Computed values

Calculations on CsKCa2Bi2 (space group P4mm) with HSE06+BSE yield a median energy of optical transitions of 2.830 eV.
Calculations on MgCdPb2O4 (space group Pmm2) (on the lattice of MgCdSn2O4) with rev-vdW-DF2 yield an orientationally averaged effective hole mass (harmonic average) of 0.804 m_0 and a median energy of optical transitions of 3.692 eV.
Calculations on Sn6S2PoTe3 (space group C2/m) (+0.75% uniaxial strain along [010]) with r²SCAN yield a longest Po–X distance (X = first-shell neighbor) of 3.203 Å.
Calculations on KCO2H (space group Cmcm) with AM05 yield an orientationally averaged effective hole mass (harmonic average) of 2.711 m_0.
Calculations on Ga2B6N5P3 (space group P3m1) with MACE-MPA-0 (machine-learned potential) (remark: without LO-TO splitting) yield a highest optical phonon frequency at Γ of 962 cm^-1.
Calculations on Ga5As2Bi3 (space group I-4m2) with GGA-PBEsol yield a calculated bandgap of 0.0 eV.
With r²SCAN, we obtain for Sn4Se3S (space group C2) a mass density of 5.544 g/cm3, an average nearest-neighbor distance of 2.852 Å, a length of lattice vector a of 5.395 Å, a unit-cell edge length b of 15.21 Å, a lattice constant c of 5.431 Å and a conventional unit cell angle β of 90.31 degrees.
Calculations on K3RhClF5 (space group Cm) with HSE yield a calculated lowest direct band-gap energy E_dir of 4.326 eV.
With PBEsol+SOC, we obtain for YNiGe (space group P63/mmc) a DOS near EF (about ±0.2 eV) of 0.823 states/eV per atom.
Calculations on Ta3W2 (space group I4/mmm) with PET-MAD-S 1.6 (machine-learned potential) yield a mean atomic volume of 17 A^3/atom.
Calculations on Y2S2Te (space group P-3m1) with PET-OMat-S (machine-learned potential) yield a bulk modulus of 59 GPa.
Calculations on CaAs (space group P63/mmc) (optimized from the NiAs prototype) with r²SCAN yield a mass density of 3.610 g/cm3, an average nearest-neighbor distance of 3.020 Å, a length of lattice vector a of 3.888 Å, a lattice constant c of 8.083 Å and a minimum distance from Ca to any other atom of 3.020 Å.
With r2SCAN+D3(BJ), we obtain for C13H9BrN2O2Te (space group P21/c) an electron band mass of 3.31 m_0.
Calculations on Mg4SSe2Te (space group Aem2) with GW (G0W0@HSE06) yield an onset energy of strong light absorption (abs. coeff. 10/μm) of 5.194 eV, a 589 nm reflectivity of 12.73 %, a refractive index at 589 nm of 2.110, an optical extinction coefficient at a wavelength of 589 nm of 0.000, a refractive index at 193 nm of 3.237 and an optical extinction coefficient at a wavelength of 193 nm of 1.356.
With rVV10, we obtain for WPtSe2Te2 (space group P-3m1) a Voigt-Reuss-Hill Poisson ratio ν_VRH of 0.268.
Calculations on Cu2CrSe4 (space group I-42m) (uniaxial strain ∥ [001]: +1%) with r2SCANh yield a calculated lowest direct band-gap energy E_dir of 0.986 eV.